DFT results

Within r²SCAN, CuMn2InS4 (Pm) is found to have a volume of 21 A^3/atom.
Cs2Te3 (Cmc21) was studied in r²SCAN+rVV10, where its volume equals 45 A^3/atom.